{"formula": "CoIrRu", "sg": "I4mm", "case": "neutral Ru-on-Ir antisite, 27-atom cell, from the pure elements", "xc": "PBEsol", "defect formation energy [eV]": 0.18}
{"formula": "Sn5Te7", "sg": "P-3m1", "case": "Sb substituting for Sn (site 3 of 3), 20% Sb", "xc": "MVS", "density of states within about 0.4 eV of the Fermi level [states/eV per atom]": 0.410}
{"formula": "PbCdAsP", "sg": "Cc", "xc": "PBEsol", "energy of formation [eV/atom]": 0.09}
{"formula": "perovskite strontium hafnium sulfide(100) slab", "sg": "Pnma", "case": "3.5 Å film", "xc": "PBEsol", "electron affinity [eV]": 4.60}
{"formula": "Ba2CaTeO6", "sg": "Fm-3m", "case": "(110) surface, 8.9 Å film", "xc": "HSE06", "ionization energy [eV]": 6.33}
{"formula": "zinc-blende ZnTe", "case": "Cd-on-Zn substitution, 3.7% Cd", "xc": "HSE06", "theoretical widest gap near the Fermi level [eV]": 2.113, "theoretical gap between filled and empty levels [eV]": 2.113, "experimental value": "undoped ZnTe (cubic, F-43m): band gap = 2.26 eV (300 K)"}
{"formula": "CoMn2Ge", "sg": "P4/mmm", "xc": "PBEsol", "lattice constant a [Å]": 3.576, "lattice constant c [Å]": 3.615}
{"formula": "InAsS3", "case": "Si-on-As substitution in a sheet, 1 in 4", "xc": "PBEsol", "remark": "doubtful", "net spin moment of the cell [μB]": 0.333, "largest spin moment on one atom [μB]": 0.050}